First-principles data

a near-interface O vacancy in a-Al2O3/β-Ga2O3(-201) (3.1 Å from interface 1 on the amorphous Al2O3 side) was studied in TASK (remark: one site in one model; shallow levels aren't counted; a lower structure may be missing), where its stable charge with the Fermi level at the VBM of β-Ga2O3 equals 2 e and its stable charge with the Fermi level at the CBM of β-Ga2O3 equals 0.00 e.